Calculated properties

compound, system, theory, remark, distance from Co to its nearest atom [Å]
single interstitial Co atom in a-TiSi2O6, "charge -1 e, most stable site in each amorphous cell, cell-averaged", r2SCAN meta-GGA, this method missed its lab check; a learned potential made the glass; charge or spin leaves the guest in some cells; an electronic state is unsure, 1.79